Relaxed structures from a DFT study of an ordered monolayer of the phosphonic acid C6H7O3P (R-PO(OH)2 → RPO3H* + H*, R = phenyl, H* on a surface anion) on bare α-Al2O3(1-102)

They can include metastable forms, forms that only their symmetry keeps from distorting, and reference structures, such as a clean host or a free molecule. Many lattices were held, and may come from another functional. Learned potentials proposed many of the starting structures, and made any amorphous part.

A slab (24 Al, 12 C, 14 H, 42 O and 2 P atoms), relaxed in rev-vdW-DF2 with the first 20 atoms held:
94
Lattice="8.3691 -4.5089 0 2.4292 4.5089 0 0 0 36" pbc="T T F"
O 6.126 -2.041 1
O 1.942 0.214 1
O 6.597 0.615 1
O 2.412 2.869 1
Al 5.25 -0.554 1.405
Al 8.32 0.701 1.405
Al 1.066 1.7 1.405
Al 4.136 2.955 1.405
O 7.798 -3.603 1.92
O 3.613 -1.349 1.92
O 8.557 -1.103 1.92
O 4.373 1.151 1.92
Al 7.069 -1.94 2.686
Al 10.348 -0.797 2.686
Al 2.884 0.315 2.686
Al 6.163 1.457 2.686
O 5.96 -0.501 3.135
O 7.975 1.322 3.135
O 1.775 1.754 3.135
O 3.791 3.577 3.135
O 7.662 -2.359 4.428
O 9.682 -0.536 4.425
O 3.468 -0.102 4.428
O 5.486 1.722 4.427
Al 9.476 -2.451 4.818
Al 5.281 -0.203 4.816
Al 8.597 0.919 4.818
Al 4.413 3.183 4.82
O 5.412 -1.914 5.533
O 7.094 0.092 5.53
O 1.234 0.348 5.56
O 2.918 2.351 5.557
Al 7.221 -1.615 6.245
Al 6.353 1.762 6.247
Al 3.029 0.644 6.274
Al 2.175 4.018 6.272
O 7.021 -3.549 6.613
O 9.047 -1.716 6.6
O 2.844 -1.281 6.626
O 4.843 0.541 6.603
O 6.556 -1.343 7.923
O 2.37 0.899 8.01
O 6.92 1.327 7.959
O 2.766 3.581 8.014
Al 6.309 -3.269 8.338
Al 5.471 0.096 8.291
Al 1.274 2.363 8.303
Al 2.166 -1.01 8.353
O 8.181 -2.987 9.046
O 3.975 -0.697 9.118
O 8.889 -0.503 9.096
O 4.73 1.807 9.112
Al 7.39 -1.421 9.833
Al 10.651 -0.147 9.826
Al 6.574 2.067 9.807
Al 3.273 0.912 9.898
O 5.912 -2.514 10.011
O 6.356 0.109 10.098
O 1.71 -0.184 10.187
O 2.181 2.434 10.177
H 5.681 -0.002 10.814
H 1.536 2.344 10.922
H 1.711 -0.634 11.178
O 10.14 0.244 11.525
O 8.007 -1.753 11.567
O 4.091 0.83 11.567
O 6.171 2.274 11.58
H 5.266 -2.729 12.223
P 7.499 -2.995 12.348
P 4.821 1.992 12.334
O 4.008 3.263 12.437
O 6.02 -2.864 12.87
H 1.778 2.477 13.253
H 5.453 -0.672 13.42
C 8.373 -3.119 13.904
C 5.306 1.42 13.959
C 1.293 1.915 14.057
C 5.614 0.077 14.196
H 2.828 -1.083 14.774
H 9.18 0.308 14.851
C 7.76 -3.799 14.969
C 5.499 2.377 14.968
C 1.965 1.751 15.27
C 6.126 -0.313 15.435
H 2.966 2.167 15.389
H 6.371 -1.364 15.609
C 8.436 -3.953 16.178
C 5.996 1.98 16.209
C 1.356 1.073 16.328
C 6.316 0.638 16.44
H 3.719 -1.783 16.993
H 10.383 0.022 17.001
H 1.89 0.952 17.275
H 6.717 0.331 17.41

A slab (24 Al, 12 C, 14 H, 42 O and 2 P atoms), relaxed in rev-vdW-DF2 with the first 20 atoms held:
94
Lattice="8.3691 -4.5089 0 2.4292 4.5089 0 0 0 36" pbc="T T F"
O 6.126 -2.041 1
O 1.942 0.214 1
O 6.597 0.615 1
O 2.412 2.869 1
Al 5.25 -0.554 1.405
Al 8.32 0.701 1.405
Al 1.066 1.7 1.405
Al 4.136 2.955 1.405
O 7.798 -3.603 1.92
O 3.613 -1.349 1.92
O 8.557 -1.103 1.92
O 4.373 1.151 1.92
Al 7.069 -1.94 2.686
Al 10.348 -0.797 2.686
Al 2.884 0.315 2.686
Al 6.163 1.457 2.686
O 5.96 -0.501 3.135
O 7.975 1.322 3.135
O 1.775 1.754 3.135
O 3.791 3.577 3.135
O 7.657 -2.358 4.427
O 9.676 -0.533 4.426
O 3.473 -0.104 4.427
O 5.492 1.722 4.425
Al 9.47 -2.453 4.817
Al 5.286 -0.199 4.817
Al 8.597 0.924 4.82
Al 4.412 3.179 4.82
O 5.416 -1.91 5.543
O 7.098 0.095 5.545
O 1.23 0.345 5.543
O 2.913 2.349 5.545
Al 7.215 -1.615 6.258
Al 3.031 0.639 6.258
Al 6.356 1.767 6.257
Al 2.171 4.021 6.257
O 7.026 -3.539 6.623
O 9.037 -1.715 6.596
O 2.841 -1.285 6.623
O 4.853 0.539 6.596
O 6.55 -1.35 7.962
O 2.366 0.904 7.962
O 6.938 1.332 7.983
O 2.753 3.586 7.983
Al 5.461 0.111 8.289
Al 1.277 2.365 8.29
Al 6.326 -3.265 8.36
Al 2.141 -1.011 8.36
O 8.172 -2.962 9.094
O 3.988 -0.708 9.094
O 8.9 -0.476 9.08
O 4.715 1.778 9.079
Al 7.404 -1.389 9.844
Al 3.22 0.865 9.844
Al 6.54 2.087 9.8
Al 2.355 4.342 9.8
O 5.903 -2.482 10.12
O 1.718 -0.228 10.121
O 6.35 0.138 10.109
O 2.165 2.392 10.109
H 5.677 -0.014 10.812
H 1.494 2.238 10.813
O 8.167 -1.382 11.548
O 10.219 0.118 11.534
O 3.985 0.87 11.548
O 6.036 2.373 11.534
H 5.758 -2.95 11.683
H 1.572 -0.697 11.68
P 8.959 -0.289 12.305
P 4.775 1.966 12.305
O 8.143 1.023 12.567
O 3.957 3.276 12.565
H 5.244 -0.76 13.221
H 1.057 1.493 13.216
C 9.348 -0.958 13.914
C 5.164 1.3 13.915
C 5.388 -0.077 14.064
C 1.203 2.173 14.06
H 6.895 -3.541 14.888
H 2.709 -1.282 14.885
C 9.498 -0.103 15.013
C 5.312 2.157 15.012
C 5.778 -0.582 15.304
C 1.595 1.666 15.298
H 5.951 -1.654 15.416
H 1.767 0.594 15.408
C 9.873 -0.62 16.253
C 5.685 1.643 16.254
C 5.926 0.275 16.398
C 1.745 2.52 16.393
H 9.988 0.051 17.107
H 5.798 2.316 17.107
H 6.234 -0.128 17.366
H 2.053 2.115 17.361

A slab (24 Al, 12 C, 14 H, 42 O and 2 P atoms), relaxed in rev-vdW-DF2 with the first 20 atoms held:
94
Lattice="-1.7554 6.7633 0 -6.6137 -2.2544 0 0 0 36" pbc="T T F"
O -4.201 0.615 1
O -2.243 2.468 1
O -6.427 4.723 1
O -1.772 5.124 1
Al -5.548 -0.554 1.405
Al -2.478 0.701 1.405
Al -6.663 2.955 1.405
Al -3.119 3.955 1.405
O -0.571 0.906 1.92
O -6.425 1.151 1.92
O -4.756 3.16 1.92
O -3.996 5.66 1.92
Al -4.635 1.457 2.686
Al -1.3 2.569 2.686
Al -5.485 4.824 2.686
Al -2.206 5.966 2.686
O -4.839 -0.501 3.135
O -2.823 1.323 3.135
O -7.008 3.577 3.135
O -2.41 4.008 3.135
O -5.307 1.719 4.427
O -0.71 2.154 4.425
O -4.894 4.409 4.425
O -2.878 6.227 4.427
Al -5.513 -0.199 4.82
Al -2.2 0.928 4.816
Al -6.385 3.182 4.816
Al -3.083 4.31 4.821
O -3.7 0.095 5.543
O -2.951 2.603 5.545
O -1.27 4.603 5.543
O -7.136 4.857 5.544
Al -4.444 1.76 6.258
Al -1.147 2.902 6.258
Al -5.331 5.157 6.257
Al -2.015 6.269 6.259
O -5.946 0.542 6.622
O -1.345 0.972 6.597
O -5.529 3.227 6.595
O -3.517 5.052 6.624
O -4.258 -1.359 7.982
O -3.856 1.351 7.962
O -1.83 3.151 7.983
O -8.042 3.606 7.962
Al -2.038 1.244 8.291
Al -6.223 3.501 8.288
Al -5.332 0.108 8.359
Al -2.904 4.622 8.362
O -6.849 -0.715 9.078
O -1.911 -0.436 9.101
O -6.094 1.818 9.088
O -4.419 3.795 9.081
Al -4.36 2.042 9.842
Al -0.981 3.237 9.794
Al -5.165 5.485 9.808
Al -1.928 6.555 9.849
O -4.445 0.187 10.12
O -2.505 2.004 10.109
O -6.686 4.253 10.107
O -2.019 4.699 10.121
H -2.265 1.367 10.82
H -6.439 3.601 10.804
O -7.081 0.729 11.523
O -4.788 2.679 11.545
O -4.661 5.213 11.548
O -0.569 0.441 11.554
H -4.755 -0.157 11.678
H -2.332 4.3 11.666
P -6.72 -0.537 12.303
P -4.298 3.933 12.31
O -5.178 -0.478 12.568
O -2.752 3.962 12.552
H -7.028 3.403 13.182
H -2.457 0.313 13.273
C -0.881 1.664 13.91
C -5.042 3.883 13.934
C -2.047 0.906 14.096
C -6.419 3.637 14.06
H -6.056 0.748 14.817
C -6.96 0.155 14.971
H -3.197 4.305 14.971
C -4.271 4.139 15.075
C -2.672 0.892 15.343
C -7.021 3.69 15.314
H -8.098 3.528 15.404
H -3.579 0.298 15.483
C -0.972 2.382 16.217
C -4.876 4.167 16.332
C -2.132 1.624 16.403
C -6.251 3.957 16.451
H -7.166 0.706 17.045
H -4.27 4.364 17.22
H -2.623 1.609 17.38
H -6.73 4.002 17.433

A slab (36 Al, 12 C, 14 H, 60 O and 2 P atoms), relaxed in rev-vdW-DF2 with the first 30 atoms held:
124
Lattice="-5.94 9.0178 0 -6.6137 -2.2544 0 0 0 36" pbc="T T F"
O -4.201 0.615 1
O -2.243 2.468 1
O -8.386 2.869 1
O -6.427 4.723 1
O -10.612 6.977 1
O -5.957 7.378 1
Al -5.548 -0.554 1.405
Al -2.478 0.701 1.405
Al -6.662 2.955 1.405
Al -3.119 3.955 1.405
Al -10.847 5.209 1.405
Al -7.303 6.209 1.405
O -7.185 -1.349 1.92
O -6.425 1.151 1.92
O -4.756 3.16 1.92
O -8.941 5.415 1.92
O -3.996 5.66 1.92
O -8.181 7.914 1.92
Al -7.914 0.315 2.686
Al -4.635 1.457 2.686
Al -8.82 3.712 2.686
Al -5.485 4.824 2.686
Al -9.669 7.078 2.686
Al -6.391 8.221 2.686
O -4.839 -0.501 3.135
O -2.823 1.323 3.135
O -9.023 1.754 3.135
O -7.008 3.577 3.135
O -11.192 5.831 3.135
O -6.594 6.263 3.135
O -7.324 -0.106 4.428
O -5.31 1.721 4.43
O -9.496 3.976 4.427
O -4.895 4.403 4.435
O -9.083 6.663 4.427
O -7.06 8.484 4.427
Al -5.513 -0.197 4.815
Al -2.201 0.921 4.821
Al -6.391 3.182 4.821
Al -3.08 4.307 4.824
Al -10.57 5.435 4.816
Al -7.268 6.564 4.815
O -3.704 0.093 5.544
O -7.885 2.345 5.523
O -2.958 2.591 5.535
O -7.136 4.856 5.537
O -5.455 6.864 5.549
O -11.319 7.116 5.558
Al -7.769 0.644 6.244
Al -8.631 4.012 6.249
Al -4.447 1.764 6.251
Al -5.321 5.141 6.252
Al -9.532 7.415 6.265
Al -6.191 8.531 6.264
O -5.947 0.541 6.608
O -1.337 0.963 6.623
O -5.535 3.218 6.645
O -3.511 5.049 6.627
O -9.712 5.488 6.609
O -7.714 7.319 6.598
O -8.415 0.904 7.923
O -8.042 3.614 7.932
O -6.012 5.459 7.931
O -4.249 -1.35 8.022
O -3.848 1.288 7.96
O -5.606 8.099 8.007
Al -5.386 0.099 8.314
Al -10.379 5.727 8.318
Al -7.122 6.888 8.271
Al -1.985 1.295 8.367
Al -9.434 2.372 8.38
Al -6.286 3.455 8.382
O -6.807 -0.716 9.113
O -1.861 -0.482 9.119
O -4.389 3.806 9.102
O -10.305 4.057 9.136
O -8.57 6.035 9.085
O -6.027 1.761 9.174
Al -4.191 2.056 9.627
Al -5.226 5.403 9.623
Al -9.256 7.664 9.849
Al -8.433 4.26 9.947
Al -6.077 8.876 9.869
Al -7.666 0.951 10.005
O -2.489 2.032 10.061
O -8.612 2.456 10.081
O -6.618 4.323 10.082
O -10.821 6.515 10.139
O -4.352 0.161 10.23
O -6.103 6.943 10.23
H -10.597 5.808 10.801
H -6.803 6.819 10.923
H -4.791 0.04 11.116
O -8.494 7.27 11.514
O -0.494 0.333 11.59
O -6.931 0.652 11.633
O -9.212 4.85 11.551
P -6.735 -0.671 12.414
P -8.757 6.041 12.44
O -5.251 -0.681 12.839
H -7.56 3.428 12.778
H -2.638 0.242 12.995
C -6.877 4.169 13.198
C -7.223 5.533 13.209
H -10.503 7.285 13.207
O -9.828 6.415 13.484
H -5.358 2.708 13.655
C -5.634 3.766 13.686
C -6.324 6.48 13.726
H -6.584 7.542 13.723
C -1.2 1.615 13.845
C -2.389 0.871 13.852
C -4.735 4.713 14.184
C -5.083 6.067 14.213
H -3.754 4.392 14.546
H -10.993 4.557 14.586
C -7.496 0.181 14.938
H -6.573 0.768 14.93
H -4.156 0.339 14.953
C -3.242 0.935 14.955
C -2.921 1.75 16.043
C -1.743 2.504 16.032
H -8.107 0.889 16.881
H -3.591 1.799 16.905

A slab (36 Al, 12 C, 14 H, 60 O and 2 P atoms), relaxed in rev-vdW-DF2 with the first 30 atoms held:
124
Lattice="12.5537 -6.7633 0 2.4292 4.5089 0 0 0 36" pbc="T T F"
O 10.311 -4.295 1
O 6.126 -2.041 1
O 10.781 -1.64 1
O 1.942 0.214 1
O 6.597 0.615 1
O 2.412 2.869 1
Al 9.435 -2.809 1.405
Al 12.505 -1.554 1.405
Al 5.251 -0.554 1.405
Al 8.32 0.701 1.405
Al 1.066 1.7 1.405
Al 4.136 2.955 1.405
O 11.982 -5.858 1.92
O 7.798 -3.603 1.92
O 12.742 -3.358 1.92
O 3.613 -1.349 1.92
O 8.558 -1.104 1.92
O 4.373 1.151 1.92
Al 11.253 -4.194 2.686
Al 14.532 -3.052 2.686
Al 7.069 -1.94 2.686
Al 10.348 -0.797 2.686
Al 2.884 0.315 2.686
Al 6.163 1.457 2.686
O 10.144 -2.755 3.135
O 12.16 -0.932 3.135
O 5.96 -0.501 3.135
O 7.975 1.322 3.135
O 1.775 1.754 3.135
O 3.791 3.577 3.135
O 11.846 -4.613 4.427
O 13.856 -2.787 4.427
O 7.651 -2.355 4.431
O 9.667 -0.533 4.427
O 3.479 -0.108 4.427
O 5.496 1.715 4.431
Al 9.463 -2.452 4.819
Al 12.773 -1.327 4.819
Al 5.289 -0.2 4.819
Al 8.595 0.928 4.819
Al 1.107 2.048 4.819
Al 4.418 3.174 4.819
O 9.593 -4.162 5.529
O 11.275 -2.159 5.53
O 1.236 0.339 5.529
O 2.918 2.342 5.528
O 5.417 -1.909 5.562
O 7.097 0.095 5.562
Al 11.411 -3.87 6.232
Al 14.716 -2.742 6.231
Al 10.539 -0.492 6.25
Al 3.034 0.642 6.249
Al 7.211 -1.611 6.28
Al 6.359 1.756 6.28
O 11.196 -5.791 6.615
O 13.229 -3.978 6.615
O 7.022 -3.539 6.615
O 9.022 -1.7 6.623
O 2.859 -1.29 6.624
O 4.854 0.537 6.616
O 10.724 -3.565 7.904
O 2.794 3.615 7.903
O 6.526 -1.367 8.02
O 11.104 -0.896 7.956
O 2.387 0.891 7.954
O 6.941 1.318 8.019
Al 10.468 -5.516 8.345
Al 6.353 -3.302 8.326
Al 9.647 -2.101 8.35
Al 2.181 -0.988 8.35
Al 5.42 0.11 8.326
Al 1.307 2.327 8.344
O 12.339 -5.23 9.083
O 8.149 -2.964 9.104
O 13.071 -2.715 9.084
O 4.714 1.795 9.104
O 3.966 -0.709 9.161
O 8.899 -0.457 9.16
Al 11.502 -3.572 9.613
Al 2.362 4.26 9.612
Al 7.436 -1.366 9.852
Al 10.791 -0.207 9.924
Al 3.134 1.008 9.923
Al 6.44 2.079 9.853
O 10.151 -4.715 10.048
O 2.15 2.503 10.047
O 5.856 -2.544 10.145
O 10.611 -2.077 10.133
O 1.672 -0.17 10.129
O 6.326 0.112 10.145
H 6.105 -3.167 10.87
H 5.671 -0.024 10.871
H 10.25 -2.412 11.425
H 1.587 -0.656 11.432
O 7.8 -4.083 11.571
O 7.812 -1.565 11.643
O 3.966 0.889 11.573
O 6.063 2.283 11.644
P 8.354 -2.847 12.33
P 4.695 2.03 12.33
O 9.9 -2.772 12.4
O 3.907 3.364 12.401
H 5.134 -0.61 13.486
H 8.333 0.578 13.479
C 7.79 -2.996 14.02
C 4.875 1.48 14.022
C 5.067 0.118 14.301
C 8.973 0.927 14.296
H 9.598 -2.153 14.849
H 2.148 -1.054 14.844
C 8.624 -2.592 15.073
C 4.743 2.401 15.071
C 5.124 -0.314 15.625
C 8.572 0.748 15.619
H 5.264 -1.374 15.839
H 7.607 0.286 15.83
C 8.215 -2.777 16.394
C 4.799 1.96 16.394
C 6.978 -3.364 16.667
C 4.985 0.604 16.67
H 8.871 -2.467 17.211
H 4.688 2.679 17.208
H 6.661 -3.517 17.702
H 5.018 0.256 17.706

A slab (36 Al, 12 C, 14 H, 60 O and 2 P atoms), relaxed in rev-vdW-DF2 with the first 30 atoms held:
124
Lattice="-5.94 9.0178 0 -6.6137 -2.2544 0 0 0 36" pbc="T T F"
O -4.201 0.615 1
O -2.243 2.468 1
O -8.386 2.869 1
O -6.427 4.723 1
O -10.612 6.977 1
O -5.957 7.378 1
Al -5.548 -0.554 1.405
Al -2.478 0.701 1.405
Al -6.662 2.955 1.405
Al -3.119 3.955 1.405
Al -10.847 5.209 1.405
Al -7.303 6.209 1.405
O -7.185 -1.349 1.92
O -6.425 1.151 1.92
O -4.756 3.16 1.92
O -8.941 5.415 1.92
O -3.996 5.66 1.92
O -8.181 7.914 1.92
Al -7.914 0.315 2.686
Al -4.635 1.457 2.686
Al -8.82 3.712 2.686
Al -5.485 4.824 2.686
Al -9.669 7.078 2.686
Al -6.391 8.221 2.686
O -4.839 -0.501 3.135
O -2.823 1.323 3.135
O -9.023 1.754 3.135
O -7.008 3.577 3.135
O -11.192 5.831 3.135
O -6.594 6.263 3.135
O -7.322 -0.101 4.428
O -5.311 1.726 4.429
O -9.495 3.968 4.429
O -4.897 4.404 4.434
O -9.082 6.656 4.427
O -7.062 8.485 4.425
Al -5.512 -0.201 4.819
Al -2.198 0.927 4.822
Al -6.394 3.182 4.819
Al -3.079 4.306 4.819
Al -10.571 5.43 4.815
Al -7.268 6.569 4.816
O -3.702 0.092 5.526
O -7.885 2.352 5.546
O -2.95 2.602 5.537
O -7.143 4.856 5.543
O -5.457 6.86 5.54
O -11.32 7.104 5.543
Al -4.45 1.766 6.238
Al -5.335 5.146 6.241
Al -9.528 7.412 6.249
Al -7.755 0.644 6.264
Al -8.628 4.01 6.263
Al -6.192 8.53 6.267
O -5.936 0.536 6.615
O -1.338 0.97 6.621
O -5.538 3.23 6.64
O -3.521 5.048 6.625
O -9.709 5.468 6.613
O -7.712 7.319 6.6
O -3.826 1.347 7.905
O -6.018 5.46 7.923
O -4.25 -1.377 7.961
O -8.399 0.936 7.962
O -8.064 3.593 7.999
O -5.613 8.083 7.996
Al -5.325 0.078 8.346
Al -9.492 2.364 8.332
Al -10.382 5.748 8.32
Al -7.135 6.913 8.3
Al -2.01 1.272 8.359
Al -6.266 3.456 8.371
O -6.823 -0.741 9.078
O -1.871 -0.475 9.139
O -6.077 1.787 9.125
O -4.361 3.801 9.145
O -8.575 6.079 9.102
O -10.263 4.029 9.157
Al -4.21 1.963 9.649
Al -5.245 5.426 9.607
Al -7.559 0.845 9.902
Al -8.388 4.384 9.899
Al -9.346 7.777 9.883
Al -6.08 8.842 9.876
O -4.452 0.19 10.047
O -2.485 2.058 10.067
O -6.601 4.301 10.051
O -10.835 6.49 10.081
O -8.57 2.446 10.207
O -6.098 6.934 10.23
H -10.573 5.858 10.796
H -9.12 2.255 10.993
H -6.498 6.674 11.2
O -9.023 4.93 11.547
O -0.39 0.349 11.599
O -6.968 0.657 11.614
O -8.988 7.461 11.665
H -4.493 -0.848 12.434
P -6.722 -0.634 12.409
P -8.453 6.152 12.363
O -6.944 6.197 12.46
H -2.932 1.416 12.611
O -5.271 -0.628 13.026
H -10.799 4.699 13.388
C -2.552 1.52 13.632
C -1.168 1.608 13.849
C -9.234 6.085 13.974
C -10.389 5.319 14.189
H -4.503 1.467 14.541
C -3.428 1.546 14.716
H -7.84 7.506 14.824
C -8.73 6.895 15.001
C -7.278 -0.557 15.153
H -6.2 -0.515 15.316
C -11.03 5.357 15.427
H -5.317 7.015 15.585
C -2.926 1.652 16.016
C -1.549 1.719 16.234
C -9.375 6.93 16.237
C -10.522 6.161 16.45
H -3.615 1.676 16.864
H -8.982 7.565 17.035
H -7.771 -0.463 17.251
H -11.027 6.191 17.42
